HSE06 run on Ca3Fe3N5 (space group P-1), Fe 2p3/2 core level finished: binding energy relative to the valence band maximum = 706.53 eV